First-principles data

ordered Hf0.25Zr0.75C (Pm-3m) | DFT-PBE (remark: doubtful: it includes the strain energy of another functional's geometry) | energy relative to the composition-weighted average of ZrC and HfC in their Fm-3m forms 0.697 meV per atom
ordered Hf0.75Zr0.25C (Pm-3m) | DFT-PBE (remark: doubtful: it includes the strain energy of another functional's geometry) | energy relative to the composition-weighted average of ZrC and HfC in their Fm-3m forms 0.613 meV per atom
HfZrC2 (P4/mmm) | SevenNet-0 (machine-learned potential) | energy relative to the composition-weighted average of ZrC and HfC in their Fm-3m forms 1.044 meV per atom